DFT results

Task: estimate the HSE06 on r²SCAN geometries result for a Ga atom (with a share of the trapped electrons; neighbours O at 1.84, 1.88 and 1.98 Å; nearest metal In at 2.65 Å; 2.17 Å from the defect) at an O vacancy holding one H (charge -1; as H on metal; the missing O was bonded to 3 In and 1 Ga; nearest metals Ga at 2.0 Å, Ga at 2.2 Å, In at 2.3 Å, In at 2.3 Å and In at 2.9 Å) in am-InGaZnO4 (remark: such values missed their lab check; a learned potential made the glass; metals trap two of the electrons, and in HSE06 such forms are almost never as stable as charge +1; includes a lasting rearrangement of the glass).
Answer: ⁷¹Ga quadrupolar coupling constant C_Q 23.1 MHz and electric field gradient asymmetry parameter 0.35